Simulation summary

Task: estimate the ωB97M-V/C-PCM//B3LYP-D4 result for the aqueous cleavage of the Si-H bond of Si(CH3)3-H (a cluster model of hydrogen-rich SiC or SiCO) by F⁻ (3 further explicit waters, etchant at 1 mol/L, associative path) (remark: this method missed its lab check; the change with temperature is unreliable).
Answer: per-bond log10 TST rate (rate in s⁻¹) for 1 M etchant at T = 80 °C -4.1

Task: estimate the r2SCAN result for a Zn atom (bonded to 4 O; 2.58 Å from the defect) at interstitial H (charge -1; as a hydroxyl; nearest metals Zn at 2.5 Å, Zn at 2.5 Å, Zn at 2.6 Å, Zn at 2.6 Å and Zn at 2.9 Å) in amorphous Ga-Zn oxide (Ga:Zn = 1:5) (remark: not checked against measurements; a learned potential made the glass; it may ionize in a larger cell; metals trap two of the electrons, and in HSE06 such forms are almost never as stable as charge +1; includes a lasting rearrangement of the glass; without the cell's charged background, about 0.2 eV higher per unit of positive charge; with the core hole its sign may differ).
Answer: initial-state ΔBE(Zn 1s) vs. the Zn mean in the defect-free film 0.21 eV and change in the atom's initial-state Zn 1s binding energy on introducing the defect 0.32 eV

Task: estimate the DD-PBE0 + transition-state theory with r²SCAN prefactors result for O_i defect in amorphous In-Ga-Zn oxide, cation ratio In:Ga:Zn = 5:1:6 (per-site values, averaged) (remark: a learned potential made the glass; not checked against measurements; it may sooner change its charge at most sites; a lower hop is often missed).
Answer: log10 ν for the lowest-barrier O–O bond handover to another pair of O, ν in s⁻¹, q = 0, at 100 °C -6.8, log10 ν for the lowest-barrier O–O bond handover to another pair of O, ν in s⁻¹, q = 0, at 250 °C -1.1 and log10 ν for the lowest-barrier O–O bond handover to another pair of O, ν in s⁻¹, q = 0, at 400 °C 2.1

Task: estimate the PW6B95-D3(BJ)//ωB97X-D3(BJ) result for the ligand-exchange pathway from AlF3 + In(CH3)3 to Al(CH3)F2 + In(CH3)2F in the gas phase (remark: not checked against measurements).
Answer: ΔH_rxn at 298 K 38.8 kJ mol⁻¹

Task: estimate the r²SCAN-D4/SMD//B3LYP-D4 with no outer waters result for the aqueous conversion of [TeO(C2HO4)2(OH)3]⁻ (octahedral, singlet, ligand bound by 2 carboxyl O, protonated at carboxyl O ×2) to [TeO(C2O4)2(OH)]⁻ (octahedral, singlet, ligand bound by 4 carboxyl O) (balanced by liquid water; ligand, in any protonation state: oxalate) (remark: not checked against measurements).
Answer: Gibbs energy change under standard-state conditions at 25 °C -26.1 kJ mol⁻¹

Q: What does PBEsol ΔSCF on r²SCAN geometries give for Ca on Ga's site next to Sn on Ga's site in wurtzite GaN (P63mc) (charge 0, atom: Ca with 4 N at 2.21 to 2.26 Å, part of the defect) (remark: such values missed their lab check, which had only other elements)?
A: The Ca 2p core-level binding energy shift relative to substitutional Ca on the Ga site in charge state -1 is 0.40 eV.

Q: What does r2SCAN give for an O atom (bonded to 4 In; 3.40 Å from the defect) at an O vacancy (charge +2; the missing O was bonded to 1 In and 2 Ga; nearest metals Ga at 2.6 Å, In at 2.7 Å, In at 2.9 Å, Ga at 2.9 Å and Ga at 3.5 Å) in amorphous indium gallium oxide with an atomic In:Ga ratio of 2:1 (remark: not checked against measurements; a learned potential made the glass; includes a lasting rearrangement of the glass; without the cell's charged background, about 0.2 eV higher per unit of positive charge; with the core hole its sign may differ)?
A: The initial-state ΔBE(O 1s) vs. the O mean in the defect-free film is 0.01 eV and the change in the atom's initial-state O 1s binding energy on introducing the defect is -0.37 eV.

Task: estimate the r²SCAN molecular dynamics result for a primary Se recoil in WSe2 (2H, 3-fold W-coordinated PKA, 150 atoms, T = 0 K, r2SCAN+rVV10 lattice constants, PKA direction [0.8 -1 0.2 -0.14] at 60° to a bond, impact parameter 1.5 Å on the Se atom 3.0 Å ahead) (remark: not checked against measurements; may be off, as a trajectory didn't conserve energy well).
Answer: minimum recoil energy to leave any persistent lattice defect 15.0 eV and threshold displacement energy for Frenkel pair formation (not necessarily involving the struck atom) 15.0 eV

Task: estimate the harmonic transition-state theory on rev-vdW-DF2 result for the reaction Sc(N(CH3)2)3* → Sc(N(CH3)2)2* + N(CH3)2* on Al/Sc-terminated Al3Sc(111) precovered with 5.4 C2H5 per nm² (2.03 nm² of surface per periodic cell) (remark: this method missed its lab check on clean surfaces' barriers; the layer rearranges into a higher form than its reference, and a lower one may exist; may be too fast, as any rise to the separated fragments isn't counted).
Answer: log10 of the rate constant of the forward reaction in s⁻¹ at 200 °C -10.9, log10 of the rate constant of the forward reaction in s⁻¹ at 300 °C -7.3, log10 of the rate constant of the forward reaction in s⁻¹ at 400 °C -4.7 and log10 of the reactive sticking coefficient at 300 °C, neglecting site blocking by the layer -17.0

Q: What does TASK on r²SCAN geometries give for carbon-doped AlP (F-43m) with a dopant concentration of 7.6×10²⁰ atoms/cm³ (3.12% of the phosphorus replaced) (neutral dopants in a periodic supercell, undoped r2SCAN lattice parameters, without SOC) (remark: not checked against measurements)?
A: The energy shift on doping of the lowest component of the split conduction band minimum is 0.038 eV, the CB-edge spectral weight in the lowest split level is 66 %, the ΔEC on doping, 2nd-lowest sublevel of the split edge is 0.138 eV and the spectral weight of the second-lowest level formed by splitting of the conduction band edge Ec is 33 %.

Q: What does RPBE//r²SCAN+rVV10 give for the reaction I(g) → I(surface) on initially bare Rh(111), after adsorbing 4.0 I per nm² (0.75 nm² cell) (remark: r2SCAN+rVV10 missed its lab check; r2SCAN+rVV10's magnetism here may be an artefact)?
A: The mean reaction energy between zero coverage and this coverage is -2.53 eV.

Q: What does r²SCAN on HSE06 geometries give for a substitutional Bi impurity at the Zn site (Bi_Zn) in B4 ZnO (q = +2, S = 1/2, approximately C_3v symmetry)?
A: The integrated spin density summed over all Bi sites is 0.13 electrons, the integrated spin density summed over all O sites is 0.79 electrons and the integrated spin density summed over all Zn sites is 0.07 electrons.